ωB97M-V/SMD//B3LYP-D4 run on the aqueous oxidation of the Si-H bond of Si(OSiH3)3-H (a cluster model of silicon's native oxide) by HOCl, 3 further explicit waters, etchant at 1 mol/L, multistep oxidation (remark: this method missed its lab check; in ωB97M-V/SMD it lies below a neighboring minimum, so is no barrier from that side) finished: Gibbs energy of the first transition state relative to the separated reactants (Si-O forms and H transfer, 25 °C) = 66.0 kJ/mol
r2SCAN-D4/SMD//B3LYP-D4 run on breaking of the Si-Ge bond in a cluster model of SiGe, SiF3-GeH3, on reaction with OH⁻ in the aqueous phase, 3 additional explicit H₂O, etchant at 1 mol L⁻¹, associative reaction path (remark: this method missed its lab check; no saddle was found, so a constrained structure stands in for it) finished: Gibbs energy of the first transition state relative to the separated reactants (Si-O forms, 25 °C) = 38.2 kJ/mol, Gibbs energy of the fourth transition state relative to the separated reactants (Si-O forms, 25 °C) = -33.8 kJ/mol
r2SCAN-D4/SMD//B3LYP-D4 run on the aqueous cleavage of the Ge-O bond of Ge(OH)3-OSiH3 (a cluster model of SiGe's oxide) by HBr, 3 further explicit waters, etchant at 1 mol/L, its parts already together, associative path (remark: this method missed its lab check; in ωB97M-V/SMD it lies below a neighboring minimum, so is no barrier from that side) finished: Gibbs energy of the first transition state relative to the separated reactants (Ge-Br forms and 2 H transfers, 25 °C) = 32.8 kJ/mol
PBE0-D3(BJ)/SMD//B3LYP-D4 run on the aqueous cleavage of the Ge-H bond of Ge(OH)3-H by water, 3 further explicit waters, in pure water, associative path (remark: this method missed its lab check; in ωB97M-V/SMD it lies below a neighboring minimum, so is no barrier from that side) finished: Gibbs energy of the first transition state relative to the separated reactants (Ge-O forms and 2 H transfers, 25 °C) = 68.9 kJ/mol
r2SCAN-D4/SMD//B3LYP-D4 run on water-induced Si–H bond rupture in Si(GeH3)(SiH3)2–H, a cluster model for SiGe, in aqueous solution, in neat water with 3 additional explicit waters, associative route (remark: this method missed its lab check; in ωB97M-V/SMD it lies below a neighboring minimum, so is no barrier from that side) finished: Gibbs energy of the first transition state relative to the separated reactants (Si-O forms and 2 H transfers, 25 °C) = 97.4 kJ/mol
ωB97M-V/C-PCM//B3LYP-D4 run on aqueous Ge-Ge hydrolysis in SiGe modeled as the Ge(SiH3)2(OH)-GeH3 cluster, in neat water with 3 additional explicit waters, associative route (remark: this method missed its lab check; in ωB97M-V/SMD it lies below a neighboring minimum, so is no barrier from that side) finished: Gibbs energy of the first transition state relative to the separated reactants (Ge-O forms and H transfer, 25 °C) = 136.4 kJ/mol, Gibbs energy of the third transition state relative to the separated reactants (H transfer, 25 °C) = 138.5 kJ/mol, Gibbs energy of the fourth transition state relative to the separated reactants (H transfer, 25 °C) = 132.6 kJ/mol
r2SCAN-D4/SMD//B3LYP-D4 run on Si–Si bond oxidation by H2O2 in water (SiH2(OH)-Si(SiH3)2GeH3 cluster model of SiGe), 3 extra explicit H2O, [etchant] = 1 M, multistep oxidation pathway (remark: this method missed its lab check; in ωB97M-V/SMD it lies below a neighboring minimum, so is no barrier from that side) finished: Gibbs energy of the first transition state relative to the separated reactants (Si-O forms and H transfer, 25 °C) = 53.4 kJ/mol, Gibbs energy of the second transition state relative to the separated reactants (H transfer, 25 °C) = 55.9 kJ/mol
LC-ωPBE-D3(BJ)/SMD//B3LYP-D4 run on the aqueous cleavage of the Ge-H bond of Ge(SiH3)F2-H (a cluster model of SiGe) by F⁻, 3 further explicit waters, etchant at 1 mol/L, associative path (remark: this method missed its lab check; no saddle was found, so a constrained structure stands in for it; in ωB97M-V/SMD it lies below a neighboring minimum, so is no barrier from that side) finished: Gibbs energy of the first transition state relative to the separated reactants (Ge-F forms, 25 °C) = 33.6 kJ/mol
LC-ωPBE-D3(BJ)/SMD//B3LYP-D4 run on the aqueous cleavage of the Si-C bond of Si(OSiH3)(OH)2-CH3 (a cluster model of a low-k organosilicate) by water, 3 further explicit waters, in pure water, associative path (remark: this method missed its lab check; in ωB97M-V/SMD it lies below a neighboring minimum, so is no barrier from that side) finished: Gibbs energy of the first transition state relative to the separated reactants (Si-O forms and 2 H transfers, 25 °C) = 102.0 kJ/mol
ωB97M-V/SMD//B3LYP-D4 run on Si–Cl bond-breaking reaction of SiH(SiH3)2–Cl, a cluster model for Si following halogen-based etching, with HF2⁻(aq), 3 additional explicit H₂O, etchant at 1 mol L⁻¹, associative reaction path (remark: this method missed its lab check; no saddle was found, so a constrained structure stands in for it) finished: Gibbs energy of the first transition state relative to the separated reactants (Si-F forms and H transfer, 25 °C) = 27.5 kJ/mol, Gibbs energy of the second transition state relative to the separated reactants (Si-Cl breaks, 25 °C) = 26.0 kJ/mol
LC-ωPBE-D3(BJ)/SMD//B3LYP-D4 run on the aqueous cleavage of the Ge-O bond of Ge(OH)3-OGe(OH)3 (a cluster model of GeO2) by H2O2 (keeping its O-O bond), 3 further explicit waters, etchant at 1 mol/L, associative path (remark: this method missed its lab check; in ωB97M-V/SMD it lies below a neighboring minimum, so is no barrier from that side) finished: Gibbs energy of the first transition state relative to the separated reactants (Ge-O forms and H transfer, 25 °C) = 46.0 kJ/mol, Gibbs energy of the second transition state relative to the separated reactants (H transfer, 25 °C) = 50.2 kJ/mol
LC-ωPBE-D3(BJ)/SMD//B3LYP-D4 run on Si–O bond cleavage in Si(OSiH3)F2-OSiH3 (a cluster model of SiO2) by HF in aqueous solution, 1 further explicit water, etchant at 1 mol/L, associative path (remark: this method missed its lab check; in ωB97M-V/SMD it lies below a neighboring minimum, so is no barrier from that side) finished: Gibbs energy of the first transition state relative to the separated reactants (Si-F forms and H transfer, 25 °C) = 50.0 kJ/mol
r2SCAN-D4/SMD//B3LYP-D4 run on aqueous oxidation of the Si-H bond of Si(OSiH3)3-H (a cluster model of silicon's native oxide) by peracetic acid, 3 extra explicit H2O, [etchant] = 1 M, multistep oxidation pathway (remark: this method missed its lab check; in ωB97M-V/SMD it lies below a neighboring minimum, so is no barrier from that side) finished: Gibbs energy of the first transition state relative to the separated reactants (Si-O forms and H transfer, 25 °C) = 61.0 kJ/mol
ωB97M-V/C-PCM//B3LYP-D4 run on aqueous cleavage of the Si-O bond of SiH2(OH)-OSiH3 (a cluster model of hydrogen silsesquioxane) by acid hydrolysis with H3O⁺, 3 additional explicit H₂O, etchant at 1 mol L⁻¹, associative reaction path (remark: this method missed its lab check; in ωB97M-V/SMD it lies below a neighboring minimum, so is no barrier from that side; probably too high, as the hydronium must stay beside the bond) finished: Gibbs energy of the first transition state relative to the separated reactants (Si-O forms and H transfer, 25 °C) = 77.6 kJ/mol, Gibbs energy of the second transition state relative to the separated reactants (Si-O breaks and H transfer, 25 °C) = 75.6 kJ/mol
LC-ωPBE-D3(BJ)/SMD//B3LYP-D4 run on the aqueous cleavage of the Ge-O bond of Ge(OGeH3)(OH)2-OGeH3 (a cluster model of GeO2) by water, 3 further explicit waters, in pure water, associative path (remark: this method missed its lab check; in ωB97M-V/SMD it lies below a neighboring minimum, so is no barrier from that side) finished: Gibbs energy of the first transition state relative to the separated reactants (Ge-O forms, 25 °C) = 37.4 kJ/mol, Gibbs energy of the second transition state relative to the separated reactants (2 H transfers, 25 °C) = 62.6 kJ/mol, Gibbs energy of the third transition state relative to the separated reactants (H transfer, 25 °C) = 63.1 kJ/mol
ωB97M-V/C-PCM//B3LYP-D4 run on Si(SiH3)2(OH)-H + HF (Si-H cleavage in water, Si cluster model), 3 additional explicit H₂O, etchant at 1 mol L⁻¹, associative reaction path (remark: this method missed its lab check; in ωB97M-V/SMD it lies below a neighboring minimum, so is no barrier from that side) finished: Gibbs energy of the first transition state relative to the separated reactants (Si-F forms and 2 H transfers, 25 °C) = 66.1 kJ/mol